DFT results

- cubic InP [F$\bar{4}$3m, #216], Ge$_{\mathrm{P}}$, charge 0, spin 1/2, about C1 symmetry, nucleus: In with 3 P at 2.54 to 2.57 Å and 1 Ge at 2.70 Å, 2.7 Å from the atom with the most spin: DD-PBE0 on HSE06 geometries (remark: sensitive to the k-mesh) net spin within the atom's Voronoi cell 0.092 electrons
- second transition state in the aqueous cleavage of the Si-N bond of Si(NH2)F2-NHSiH3 (a cluster model of silicon nitride) by two HF, 3 further explicit waters, etchant at 1 mol/L, its parts already together, associative path; at this point: Si-F forms and H transfer: B3LYP-D4/C-PCM distance between the central Si and the leaving N 1.731 Å, imaginary frequency magnitude 124 1/cm, silicon–fluorine separation along the forming bond 2.446 Å, attack angle relative to the bond to the leaving group 86 °